PBE gives a (100) slab of TaTe₄ [P4/mcc, no. 124] (13.2 Å thick film) a surface energy of 0.10 J/m².
MACE-MPA-0 (machine-learned potential) gives a (110) slab of AgGaO₂ [I-42d, no. 122] (5.4 Å thick film) a surface energy of 0.85 J/m².
PBEsol predicts that a (0001) slab of hexagonal WSi₂ (4.4 Å thick film) has a surface energy of 2.34 J/m².
PBE predicts that a (100) slab of marcasite-type RuAs₂ [Pnnm, no. 58] (5.4 Å thick film) (remark: doubtful: it includes the strain energy of another functional's geometry) has a surface energy of 1.94 J/m².
PBEsol predicts that a (111) slab of IrSi₂ [Fm-3m, no. 225] (6.6 Å thick film) has a surface energy of 1.14 J/m².
r2SCAN predicts that a (100) slab of LaRu₂Si₂ [I4/mmm, no. 139] (8.4 Å thick film) (remark: doubtful: it includes the strain energy of another functional's geometry) has a surface energy of 2.12 J/m².
CHGNet 0.3.0 (machine-learned potential) predicts that a (100) slab of IrCoNiSi₆ [Imm2, no. 44] (3.8 Å thick film) has a surface energy of 0.92 J/m².
r2SCAN gives a (110) slab of SrPd₂BiP [I4mm, no. 107] (4.4 Å thick film) a surface energy of 0.61 J/m².